First-principles data

r2SCAN predicts that HfZrTiGeO8 in P2 (remark: doubtful) has a hole conductivity effective mass (directional harmonic mean) of 2.253 m_e.
LAK gives CdBa in Pm-3m a DOS within ~0.4 eV of E_F of 0.867 states/eV per atom.
HSE06 predicts that Cd3Se2Te in P3m1 has a calculated widest band gap in the vicinity of the Fermi level of 0.976 eV and a calculated gap between the highest occupied and lowest unoccupied levels of 0.976 eV.
r2SCAN predicts that a Mo2W(010) slab in C2/m (6.6 Å thick layer) (remark: doubtful: it includes the strain energy of another functional's geometry) has a surface energy of 3.3 J m-2.
r2SCAN predicts that the point defect In_Li in hexagonal antiperovskite Ba3LiN (1 out of 6) has a DOS within ~0.4 eV of E_F of 0.715 states/eV per atom.
PET-OMat-S (machine-learned potential) predicts that ZrSiC2 in R3m has a V/N of 14 Å^3/atom.
HSE06@PBE gives the (110) surface of C in Fd-3m (20.1 Å film, hydrogen-capped) a valence band maximum below the vacuum level of 3.5 eV.
PET-OMAD-S (machine-learned potential) predicts that Zn2HgCdP2Br2 in Pmm2 has a V/N of 26 Å^3/atom.
revPBE+D3(BJ) gives a sheet of Janus SnSSe in P3m1 (1 layer) (remark: doubtful) a valence band maximum below the vacuum level of 5.9 eV.
r²SCANh predicts that the (010) surface of TlVO3 in Pbcm (5.5 Å film) has an EA of 3.7 eV.
r²SCAN+D3(BJ) gives the point defect V_Y^{0} in YSc4N5 in C2/m (supercell size: 50 atoms, reference: pure elements) (remark: doubtful: it includes the strain energy of another functional's geometry) a formation energy E_f of 9.6 eV.
PBE gives a TiGeO4(001) slab in P-421m (17.6 Å thick layer) (remark: doubtful: it includes the strain energy of another functional's geometry) a surface energy of 1.8 J m-2.